PET-OMAD-S (machine-learned potential) predicts that ordered In0.75Ga0.25P (P-43m) has a mixing enthalpy with respect to F-43m InP and F-43m GaP of 14.42 meV per atom.

HSE06 predicts that CuAu-type In0.5Ga0.5P (remark: doubtful: it includes the strain energy of another functional's geometry) has a mixing enthalpy with respect to F-43m InP and F-43m GaP of 25.33 meV per atom.